Calculated properties

* intermediate of the gas-phase ligand exchange Ir(EtCp)(cod) + AlCl3 → Ir(cod)Cl + Al(EtCp)Cl2, singlet, with both the old and the new bonds; cod: 1,5-cyclooctadiene: r²SCAN-D4//ωB97X-D3(BJ) (remark: not checked against measurements) relative enthalpy at 298 K (vs. separated reactants) -40.6 kJ mol⁻¹
* Ti(N(CH3)2) adsorbed on Al-terminated Al3Ti(110) precovered with 8.6 C per nm², 1.4 nm² cell: rev-vdW-DF2 (remark: this method missed its lab check on clean surfaces; the surface itself rearranges; the layer rearranges into a lower form than its reference; the program warned about an electronic state; the layer has a lower arrangement that the search missed; may include a further rebuilding of the surface) adsorption energy difference from the bare surface (positive if weaker) -2.02 eV
* amorphous In-Ga-Zn oxide (In:Ga:Zn = 2:3:1), O atom (bonded to 1 In, 1 Ga and 1 Zn; 3.34 Å from the defect) at an O vacancy holding one H (charge -1; as H on metal; the missing O was bonded to 1 In and 2 Ga; nearest metals Ga at 1.7 Å, In at 1.8 Å, Ga at 2.1 Å, Ga at 3.0 Å and Ga at 3.5 Å): LAK on r²SCAN geometries (remark: such values missed their lab check; a learned potential made the glass; the structure isn't a minimum in HSE06; metals trap two of the electrons, and in HSE06 such forms are almost never as stable as charge +1; includes a lasting rearrangement of the glass) ¹⁷O QCC (C_Q) 4.48 MHz
* zircon (ZrSiO4), N_O, spin state with total moment 1 μB for defect charge +4 and 2 μB for defect charge +3: r2SCAN (remark: it has rearranged away from the named sites; the same atoms are lower as another defect; one charge is never the lowest (negative U); from an extrapolated curve; such values missed their lab check) relaxation energy in charge state +4, from the equilibrium geometry of charge state +3 3.68 eV
* gas-phase dissociative ionization e⁻ + Hf(CF3)(NMe2)3 → Hf(NMe2)3⁺ + CF3 + 2 e⁻: PBE0-D3(BJ)//ωB97X-D3(BJ) (remark: not checked against measurements) minimum energy thermochemically required for the reaction at 0 K 8.80 eV
* amorphous Ga-Zn oxide (Ga:Zn = 1:5), Zn atom (bonded to 4 O; 3.54 Å from the defect) at interstitial H (charge -1; as H on metal; nearest metals Zn at 1.7 Å, Zn at 1.7 Å, Zn at 2.2 Å, Zn at 2.8 Å and Zn at 3.4 Å): HSE06 on r²SCAN geometries (remark: such values missed their lab check; a learned potential made the glass; usually not the lowest form at this charge) ⁶⁷Zn quadrupolar coupling constant C_Q 16.5 MHz
* titanium disilicide (P6222), mode I cleavage on (01-12), C40 structure, cleaved between planes 0.44 Å apart, 1 Si per surface cell in the outer layer of one face and 2 Si per cell on the other: r2SCAN (remark: r2SCAN probably overstates the clean faces' magnetism) tensile stress across the cleavage plane when rigidly opened by 1.4 Å 16.6 GPa, tensile stress across the cleavage plane when rigidly opened by 1.9 Å 7.95 GPa, tensile stress across the cleavage plane when rigidly opened by 2.6 Å 3.24 GPa, tensile stress across the cleavage plane when rigidly opened by 3.6 Å 1.14 GPa
* alpha-Al2O3 (R-3c), Ga on Al's site next to interstitial O, in its lowest form at each charge: HSE06 (remark: not checked against measurements) P_min (q = -2, EF at VBM), lowest principal value of the elastic dipole tensor Pij (P > 0 for expansion) 5.9 eV, intermediate principal value of the force dipole tensor (elastic dipole, positive for dilation of the crystal) in the -2 charge state, EF at the valence band top 30.3 eV, most positive principal value of the elastic dipole tensor for charge state -2, Fermi level pinned at the VBM (positive for an expansive defect) 32.3 eV
* otherwise uncovered (10-10) surface of GaN, reaction N2H4(g) + CH3* → N2H3* + CH4(g) (exchange with a surface group; the molecule's H atom bonds to the surface group's C atom, and the rest of the molecule stays on the surface) at a surface Ga atom, adjacent N-H group, surface supercell of 1.32 nm²: transition-state theory on RPBE//r²SCAN+rVV10 (remark: not checked against measurements) log rate (base 10, s⁻¹ per free site) with the gas at 1 Torr as the initial state, at 700 °C -1.8, log rate (base 10, s⁻¹ per free site) with the gas at 1 Torr as the initial state, at 900 °C -1.1, log rate (base 10, s⁻¹ per free site) with the gas at 1 Torr as the initial state, at 1100 °C -0.7, log10(k/s⁻¹) from the adsorbed state at 700 °C 4.5, log10(k/s⁻¹) from the adsorbed state at 900 °C 6.1, log10(k/s⁻¹) from the adsorbed state at 1100 °C 7.2
* bare (110)-oriented Mo, band of the symmetric C-H stretch of CH2 bonded to C and three Mo (one mode per cell) at the reacting site before the step Et* + H* → C2H6 (earlier: C2H6 dissociates at a bond to H), in-plane cell area of 1.1 nm²: rev-vdW-DF2 (remark: not checked against measurements) IR intensity per cell from the dynamic dipole normal to the surface 0.0 km/mol
* SiF2I2–NiSi(010) adsorption system (nickel/silicon surface termination, Miller indices in the b < a < c setting): rev-vdW-DF2 nearest surface Ni distance from adsorbate I 2.71 Å, F–Si bond distance in the adsorbate 1.59 Å, longest intra-adsorbate Si-I bond length 2.50 Å
* diamond cubic Si (Fd-3m), Bi on Si's site next to interstitial Cl, net spin 0 μB at charge +2 and 1 μB at charge +1: DD-r²SCAN (remark: one charge is never the lowest (negative U); the pair isn't bound at some charges) (+/2+) charge transition level above the VBM 0.63 eV, (+/2+) charge transition level below the CBM 0.51 eV